First-principles data

When an O atom (bonded to 1 In and 2 Ga; to 2 In and 2 Ga without the defect; 3.05 Å from the defect) at an O vacancy (charge 0; the missing O was bonded to 2 In and 2 Zn; nearest metals Zn at 1.8 Å, In at 1.9 Å, Zn at 2.1 Å, In at 2.4 Å and Ga at 3.4 Å) in amorphous In-Ga-Zn oxide (In:Ga:Zn = 4:2:3) is calculated with HSE06 on r2SCAN geometries (remark: such values missed their lab check; a learned potential made the glass; the sign means little, as η is near 1), the ¹⁷O NMR quadrupolar coupling parameter C_Q is -3.00 MHz.
We ran LAK on r2SCAN geometries on an O atom (bonded to 1 In and 3 Zn; 3.33 Å from the defect) at an O vacancy (charge +2; the missing O was bonded to 2 In and 2 Zn; nearest metals Zn at 2.2 Å, In at 2.5 Å, Zn at 2.6 Å, In at 2.6 Å and Zn at 3.3 Å) in amorphous indium-zinc oxide (1:2 In:Zn) (remark: such values missed their lab check; a learned potential made the glass) and found that its ¹⁷O NMR quadrupolar coupling parameter C_Q is -1.99 MHz.